Computed values

crystal; space group; case; method; remark; result; lab value
Zr₄Ta₄Se₁₅S; P3m1; -; DFT (LDA); -; density of states N(E) averaged over approximately EF ± 0.4 eV 0.391 states/eV per atom; -
Sc₂AlNbO₇; Cm; neutral niobium antisite on the scandium site (Nb_Sc), supercell size: 33 atoms; DFT-PBEsol; -; "net μ_spin per cell 2 Bohr magnetons; maximum site-projected spin moment 0.793 Bohr magnetons"; -
Ti₂Co₅Cu; I4/mmm; -; DFT-PBEsol; doubtful: the cell and its end members may not have kept one structure; mixing energy relative to TiCu₃ and TiCo₃ in the Pm3̄m structure -39.95 meV/atom; -
Y₂RuNi; P4/mmm; -; r2SCAN+SOC; -; density of states N(E) averaged over approximately EF ± 0.4 eV 0.445 states/eV per atom; -
Pt₂AgGa; P4/mmm; neutral platinum interstitial (Ptᵢ), supercell size: 32 atoms; SG4; -; density of states N(E) averaged over approximately EF ± 0.4 eV 0.290 states/eV per atom; -
Ta₄InSe₄S₄; F4̄3m; -; DFT-HSE06; -; calculated energy band gap 0.0 eV; -
Pd8SnAs2; P-1; -; DFT-PBEsol; -; incompressibility 173 GPa; -
TaMo₃C₂N₂; P6̄m2; (112̄0) facet, slab thickness = 7.2 Å; TM; -; calculated energy band gap 0.0 eV; -
Mn2Ni5Si; Pbam; -; DFT-r2SCAN; -; "density of states N(E) averaged over approximately EF ± 0.4 eV 0.419 states/eV per atom; spin polarization around the Fermi energy -4.19 %; maximum site-projected spin moment 3.693 Bohr magnetons"; -
InGa₂Te₃; -; 2D sheet; DFT (LDA); -; conduction band minimum below the vacuum level 3.9 eV; -
Y₃Sc₅N₈; C2/m; neutral scandium vacancy (V_Sc) (site 1 of 3), supercell size: 32 atoms, reference: pure elements; DFT-r2SCAN; -; defect formation energy 10.2 eV; -
AcLaS₄; -; slab cut parallel to the (010) plane, ~8 Å thick, indexed on the ordered crystal's axes, outermost Ac replaced by Y; DFT-HSE06; -; VBM depth below vacuum 5.2 eV; -
Ba₄Zr₃O₁₀; I4/mmm; barium-site cesium (Cs_Ba) (9-fold site), 1 in every 8 substituted; mTASK; -; "calculated max. energy gap near EF 4.226 eV; calculated energy gap between occupied and unoccupied states 0.000 eV"; -
HfZr₄Se₇Te₃; P3m1; -; SCAN+rVV10; doubtful: the average over energy may be far from the value at the Fermi level itself, and can even change the other way; density of states N(E) averaged over approximately EF ± 0.4 eV 0.210 states/eV per atom; -
In₅Al₂P₇; P1; indium-site magnesium (Mg_In) (site 3 of 5), 1 in every 10 substituted; DFT (LDA); -; "calculated max. energy gap near EF 1.214 eV; calculated energy gap between occupied and unoccupied states 0.000 eV"; -
RuCo₂Ni₂Al₅; Amm2; (0 1 0) facet, slab thickness = 6.0 Å; DFT-HSE06; -; calculated energy band gap 0.0 eV; -
copper(II) niobate; P1̄; copper-site silver (Ag_Cu), 1 in every 4 substituted; DFT-r2SCAN; not the ground state; "net μ_spin per cell 2 Bohr magnetons; maximum site-projected spin moment 0.684 Bohr magnetons"; -
Y₂NO; R3̄m; (112̄0) facet, slab thickness = 10.2 Å; HISS; -; calculated energy band gap 0.0 eV; -
Ca₅Ag₂Al; Fmmm; aluminum-site silicon (Si_Al), 1 in every 4 substituted; vdW-DF-cx; -; density of states N(E) averaged over approximately EF ± 0.4 eV 0.683 states/eV per atom; -
cesium hexachloroosmate(IV); Fm3̄m; (1 1 1) facet, slab thickness = 11.7 Å; TASK; -; work function Φ 4.8 eV; -
Zn₆TeS₅; P31m; -; Stillinger-Weber (force field); -; "transverse wave speed cT in a polycrystalline solid 2.553 km s⁻¹; θD^el 307.4 K"; -
Pd6AuZn2; Fmmm; (001) surface, 12.0 Å film; DFT-r2SCAN; -; work function Φ 4.9 eV; -
TiPtTe₄; P3̄m1; tellurium-site antimony (Sb_Te) (next to 3 Ti), 1 in every 16 substituted; r2SCAN+D3(BJ); -; substitution energy 0.9 eV; -
TaV5C4; -; (100) film, about 12 Å thick (on the ordered crystal's own axes); HISS+SOC; -; calculated energy band gap 0.0 eV; -
In₃GaTeS₃; Pm; neutral sulfur antisite on the tellurium site (S_Te), supercell size: 32 atoms, reference: pure elements; r2SCAN+rVV10; -; defect formation energy -0.9 eV; -
CdGe₂O₅; P1̄; (1 0 0) facet, slab thickness = 9.7 Å; SOGGA; -; conduction band minimum below the vacuum level 5.0 eV; -
YTiNbIr₂; I4̄m2; (1 0 0) facet, slab thickness = 4.3 Å; DFT-r2SCAN; -; surface energy per unit area 1.9 J m⁻²; -
CsRbK₂Cl₄; P2/m; neutral potassium vacancy (V_K) (site 2 of 2), supercell size: 32 atoms; DFT-HSE06; -; "calculated max. energy gap near EF 5.996 eV; calculated energy gap between occupied and unoccupied states 0.000 eV; net μ_spin per cell 1 Bohr magnetons; maximum site-projected spin moment 0.173 Bohr magnetons"; -
CoPd₃; I4/mmm; -; WC; -; magnetization M 0.7 μB/atom; CoPd3 (phase not stated): saturation moment per atom = 0.85 μB (extrapolated to 0 K and infinite field, magnetic induction)
Sn3Se2S2; P-1; -; DFT-PBEsol; -; calculated energy band gap 0.0 eV; -
SrMg₂Sn₄; P1̄; neutral magnesium vacancy (V_Mg), supercell size: 28 atoms, reference: pure elements; DFT-HSE06; doubtful: it includes the strain energy of another functional's geometry; defect formation energy 0.6 eV; -
Zr2Ni2In; Cmmm; (110) surface, 7.5 Å film; DFT-r2SCAN; -; "average nearest-neighbor distance 2.524 Å; height difference between the highest and lowest nuclei in the film 5.992 Å; shortest interatomic distance 2.416 Å"; -